(101) surface of α-cristobalite SiO$_2$ with Si-CH$_3$ groups at a coverage of 4.9 nm⁻², surface C atom (bonded to 3 H, and to C of the adsorbate; 1.0 Å above the adsorbate-free surface's top heavy atom) beside reacted hexafluorobutadiene (turned into C5H3F6 (with CH3 from the slab, on Si)), adsorbed at a surface density of 0.61 × 10¹⁴ per cm²; PBEsol ΔSCF on r2SCAN+rVV10 geometries (remark: its lab check passed, but had no case like this; other products may be lower); C 1s BE (vs. E$_{vac}$ of the adsorbate-free surface, one-point calibration to experiment) 290.28 eV